Simulation summary

crystal, space group, system, theory, result
Er2PdGa3, Cm, -, r2SCAN, shear modulus μ 51 GPa; tensile modulus 129 GPa
MnAs2O6, P-31m, -, r2SCAN, shear modulus μ 75 GPa; tensile modulus 194 GPa
Ru3Rh7, C2/m, start: PBEsol, G₀W₀@PBEsol, "excited-electron lifetime at 2 eV from one-shot GW on top of PBEsol 3.5 fs; electron λ_inel (2 eV, G₀W₀ on PBEsol) 3.8 nm; inelastic lifetime τ of 2 eV holes from PBEsol-based G0W0 3.6 fs; hole λ_inel (2 eV, G₀W₀ on PBEsol) 1.6 nm; electron λ_inel (5 eV, G₀W₀ on PBEsol) 2.21 nm"
CaZnSi2As4, I-4, -, HSE06, E_f -0.34 eV atom⁻¹